Calculated properties

Calculations on Sr2Ir4Sn3Sb [P-4m2] with DFT-r2SCAN yield a real part of the relative permittivity at 633 nm of -7.1 and an imaginary part of the dielectric function at 633 nm of 13.